Simulation summary

4H-carborundum (P6_3mc), silicon-site phosphorus paired with carbon-site nitrogen (PSi–NC), 4H host, complex of charge 0 spanning the C site (4 Si atoms 1.88–1.90 Å away) and the Si site (4 C atoms 1.88–1.89 Å away) by DFT (r2SCAN) → average Bader charge of 2 C atoms 4.1 Å from the defect center -2.74 e, net Bader charge of one carbon atom located 4.3 Å from the centre of the defect -2.73 e, net Bader charge of one carbon atom located 5.3 Å from the centre of the defect -2.73 e
amorphous Si3N4 with 4.3 NH2 and 4.3 NH per nm², etch step (*N)2SiF2 + HF(g) + H2O(g) → (*N)SiF3 + *NH + H2O(g) (HF breaking the Si-N back bond, with H2O as the proton's relay; once the site has reacted with 1 HF), at the Si that starts bonded to F at 1.59, F at 1.61, N at 1.73 and N at 1.75 Å, whose 1.73 Å bond breaks, 1.16 nm² cell by transition-state theory on rev-vdW-DF2//r2SCAN+rVV10 (remark: r2SCAN+rVV10 missed its lab check on barriers; its edge-sharing tetrahedra may be unusually reactive; one patch of a glass that a learned potential made; one site of one small amorphous model; the surface is metastable, as it has a lower form) → log₁₀[k(25 °C)/s⁻¹] for reaction from the adsorbed complex -9.3, log₁₀[k(250 °C)/s⁻¹] for reaction from the adsorbed complex -0.4, log₁₀[k(600 °C)/s⁻¹] for reaction from the adsorbed complex 4.2
sinoite (disilicon dinitride oxide), silicon-site boron (BSi), charge +1, spin 1, about C1 symmetry, nucleus: B with 1 O at 1.42 Å and 3 N at 1.53 to 1.65 Å, part of the defect, 1.63 Å from the atom with the most spin by r2SCAN on HSE06 geometries (remark: in a test radical the isotropic part was over 25% off the all-electron value) → ¹¹B Fermi contact term A_iso -16.8 MHz, A_dip(¹¹B) (A∥ = A_iso + 2A_dip) 0.68 MHz
amorphous In-Ga-Zn-O (In:Ga:Zn = 2:2:1), O atom (bonded to 3 Ga; 2.62 Å from the defect) at interstitial H (charge -1; as H on metal; nearest metals In at 2.0 Å, Ga at 2.1 Å, In at 2.2 Å, Ga at 2.6 Å and Ga at 3.0 Å) by DFT (r2SCAN) (remark: not checked against measurements; a learned potential made the glass; usually not the lowest form at this charge; without the cell's charged background, about 0.2 eV higher per unit of positive charge; with the core hole its sign may differ) → O 1s XPS binding energy shift (initial-state approximation) referenced to the mean of all O sites in the defect-free film 0.25 eV, ΔE_B(O 1s, initial state) with respect to the same site in the defect-free cell -0.18 eV
the gas-phase dissociation PCl2(OSiMe3)⁺ → PCl2⁺ + OSiMe3 by ωB97M-V//ωB97X-D3(BJ) (remark: not checked against measurements) → dissociation energy (T = 0 K) 4.08 eV
a free-standing (210) film of 8 cation layers cut from antipolar orthorhombic (Pbca) ZrO2, indexed on a 10.1 × 5.3 × 5.1 Å cell, bare by r2SCAN+rVV10 (remark: the same calculation in HSE06 missed its lab check; the k-mesh can miss a band edge) → average bulk-referenced IP of the two surfaces 6.26 eV
(3 NH2 + 1 NH3) per 4 top Al atoms on AlN(0001), tricarbonyl(1,3-cyclohexadiene)ruthenium adsorbed, lateral cell area: 1.00 nm² by r2SCAN+rVV10 (remark: the polar slab has an unscreened field) → Δμ per cell on adsorption (positive for positive end outward) -0.19 e Å, zero-point vibrational energy correction to E_ads 0.01 eV, harmonic entropy change of adsorption, ΔS_ads(250 °C, 1 bar) -188 J/(mol K)
H-covered Si(001)-(2×1) with rebonded SB step edges, apart from the reacting sites, reaction SiH3Cl(g) → SiH2Cl* + H* (dissociative adsorption) at two neighbouring rebonded atoms at a step's foot (bare Si and bare Si), 4.73 nm² slab cell by r2SCAN+rVV10 (remark: not checked against measurements) → energy of adsorption before reaction, with negative values for bound states -0.31 eV, ΔE_rxn from the separated reactants to the product -2.57 eV
surface reaction Ir(CH2CHCH2)2(ads) + H(ads) → Ir(CH2CHCH2)(ads) + CH3CHCH2(ads) on Al/Ir-terminated IrAl(110) by harmonic transition-state theory on r2SCAN+rVV10//rev-vdW-DF2 (remark: the same calculation in rev-vdW-DF2 missed its lab check on barriers; a bond is so stretched that an adsorbate may be little more than its pieces; the path may not begin at the reactant's pose) → log10 of the forward rate coefficient in s⁻¹ per surface site at 200 °C, for unit coverages of the reactants 2.0, log10 of the forward rate coefficient in s⁻¹ per surface site at 300 °C, for unit coverages of the reactants 3.9, log10 of the forward rate coefficient in s⁻¹ per surface site at 400 °C, for unit coverages of the reactants 5.2
t-Hf0.5Zr0.5O2 (space group P42/nmc) with 12.5% Mo on the cation sublattice and 6.25% compensating cation vacancies per cation site, cell and ions relaxed to zero stress, single Zr14Hf12Mo4O64 SQS cell by r2SCAN+rVV10 (remark: the tetragonal cell is distorted, and is tetragonal only on average) → mean q_B(Mo) 2.85 e, mean q_B(Hf) 2.74 e, mean q_B(Zr) 2.69 e, mean q_B(O) -1.28 e
pristine W(110) compared with an amorphous Si3N4 surface carrying 4.3 NH2 and 4.3 NH groups per nm², initial uptake of MoCl5 after the inhibitor N,N-dimethylaniline (100 Pa; a full layer wherever it stays), P_prec = 10 Pa by transition-state theory on optB88-vdW//r2SCAN+rVV10 (no better than guessing on published processes) (remark: r2SCAN+rVV10 missed its lab check on sticking probabilities; first steps on ideal surfaces, not a film's selectivity; one patch of a glass that a learned potential made; the limits are for a further step that takes 1 s or no time; the slab has a lower form; this approach missed its lab check on selectivity; uptake on Si3N4 may be too high; uptake on W(110) may be too high) → lower bound on log10 of the ratio of uptake rates, W(110) to Si3N4, at 550 °C -3.2, upper bound on log10 of the uptake-rate ratio, W(110) to Si3N4, at 550 °C 0.4
nickel monoaluminide (Pm-3m), nickel-site tantalum (TaNi), element-rich limits at μ_i = μ_i(pure element) or where a vacancy formation energy reaches zero, other compounds neglected by DFT (r2SCAN) (remark: not checked against measurements) → Ta impurity formation energy in the Ni-rich limit, referenced to bulk Ta 3.02 eV, Ta impurity formation energy in the Al-rich limit, referenced to bulk Ta 1.96 eV